Computed values

[hybrid DFT (HSE06)] (001)-oriented Ca₂BiF surface (space group P2₁/c), 6.9 Å film: mean NN distance = 2.466 Å, slab thickness between the outermost nuclei = 5.396 Å, minimum nearest-neighbour distance = 2.175 Å
[DFT (PBEsol)] Mg₆LaSc (space group P4/mmm), neutral Mg vacancy (next to 2 La, 10 Mg and 2 Sc), 32-atom cell, from the pure elements: E_form = 1.12 eV
[r2SCAN+SOC] (110)-oriented ZrPtPdIn surface (space group F4̄3m), 6.9 Å film: density of states N(E) averaged over approximately E_F ± 0.2 eV = 0.526 states/eV per atom
[mBEEF] CrFe₄Al₆ (space group Immm) (remark: doubtful: it includes the strain energy of another functional's geometry): enthalpy of mixing ΔH_mix from the Immm end members Fe₅Al₆ and Cr₅Al₆ = 3.832 meV per atom
[SevenNet-l3i5+D3(BJ) (machine-learned potential)] GaMoO4F (space group P4/nmm): bulk modulus K = 94 GPa
[DFT-LDA] SrCa2Au (space group P4mm), (110) surface, 10.6 Å film (remark: doubtful: it includes the strain energy of another functional's geometry): γ_surf = 0.75 J/m^2
[hybrid DFT (HSE06)] NaAuC₂ (space group P4/mmm): volume = 18.7 A^3/atom
[HISS] Hf₂NbTe₆ (space group C2/m), 2D slab, 1 layer: density of states N(E) averaged over approximately E_F ± 0.2 eV = 0.354 states/eV per atom
[DFT (r2SCAN)] Sr4Sn2Bi5 (space group P-1): unit-cell parameter a = 4.693 Å, cell length b = 8.161 Å, c-axis lattice parameter = 10.11 Å
[DFT (r2SCAN)] (010)-oriented Y₆Rh₅Cu surface (space group Cmmm), 7.2 Å film: γ_surf = 1.37 J/m^2
[DFT-LDA] (100)-oriented NbSiSb surface (space group P4/nmm), 3.6 Å film (remark: doubtful: it includes the strain energy of another functional's geometry): γ_surf = 1.85 J/m^2
[DFT (r2SCAN)] Co₂AgNi₆Cu₆ (space group Fmm2): volume = 11.4 A^3/atom